Formula, Space group, Theory, Result, experiment
tetragonal AgHfTiZr, P4mm, r2SCAN, (ρλ)_max (worst transport axis) 30.6 ×10⁻¹⁶ Ω m², -
triclinic C14H12IN3O6, P-1, r2SCAN+rVV10, mean Bader charge on carbon atoms 0.18 e; mean Bader charge on hydrogen atoms 0.20 e; mean Bader charge on oxygen atoms -0.74 e; mean Bader charge on nitrogen atoms -0.18 e; mean Bader charge on iodine atoms 0.12 e, -
cubic BiMg8Sn4, Pm-3m, r2SCAN, principal component of the electric field gradient at the magnesium site -0.73 ×10²¹ V/m²; EFG asymmetry parameter η at the Mg site 0.00; Mg quadrupolar coupling constant CQ (absolute value) 3.51 MHz; highest ν_NQR(Mg) 1.05 MHz; principal component of the electric field gradient at the bismuth site 0.00 ×10²¹ V/m², -
monoclinic H8O8SnSr2, P21/c, r2SCAN+rVV10, "mh at 15° to the (100) plane normal 5.3 m0; b-axis hole mass mh,b 9.6 m0; effective mass of holes at 15° to the c-axis 20 m0", -
KHg(SCN)3, P21/m, r2SCAN shifted to the HSE06 gap, static index of refraction (electronic only) 1.94; optical permittivity ε_opt 3.76; RI at 589 nm 2.02; zero-frequency electronic birefringence Δn(0) 0.397; birefringence at a wavelength of 589 nm 0.446; Abbe number 15, "KHg(SCN)3 (phase not stated): refractive index 1.735 (single crystal, at 589 nm, least principal value)"
tetragonal FeHf2Mn, P4/mmm, r2SCAN, L* value 68; CIE 1976 a* coordinate 1; CIE 1976 b* coordinate -6; colour coordinate C* (CIELAB) 6, -
rhombohedral Ir3Zr4, R-3m, r2SCAN, density of states at the Fermi level 0.54 per eV per atom, -
orthorhombic BiIrO8Y2, Cmmm, r2SCAN, average spin moment per Ir atom including induced moments 2 μ_B, -
triclinic C11H7Co2N3O7, P-1, r2SCAN+rVV10, energy above the convex hull 179 meV per atom; atomisation energy per atom 5.36 eV per atom; mass density 2.31 g cm⁻³, -
orthorhombic AsCaFeO5, P212121, HSE06, calculated direct band gap 3.38 eV, -
tetragonal B4NdRu4, I41/acd, r2SCAN, Nd 5d electron count per atom (filled states) 2.1; occupied Nd 5d band center relative to the Fermi level -2.95 eV; Ru 4d electron count per atom (filled states) 7.2; occupied Ru 4d band center relative to the Fermi level -2.73 eV; B 2p electron count per atom (filled states) 2.4; occupied B 2p band center relative to the Fermi level -4.07 eV, -
tetragonal Ba5Nb3O15Sr2, I4, r2SCAN, density of states at the Fermi level 0.38 per eV per atom, -
monoclinic Se4Y3, C2/m, r2SCAN+rVV10, reflectance dip wavelength 740 nm; reflectance at the dip 7 %, -
orthorhombic Mg2RuY3, Cmmm, r2SCAN, volume per atom 25 A^3/atom, -
CoPdGe2, Pmc21, r2SCAN, logarithmic volume derivative of the magnetic moment 7.83; bulk modulus (K) 137 GPa, -
tetragonal Cr5S8Zn, I-4m2, r2SCAN shifted to the HSE06 gap, static index of refraction (electronic only) 2.91; optical permittivity ε_opt 8.44; RI at 589 nm 3.24; zero-frequency electronic birefringence Δn(0) 0.010; birefringence at a wavelength of 589 nm 0.228; photon energy at which the direct absorption coefficient reaches 1 μm⁻¹ 1.66 eV, -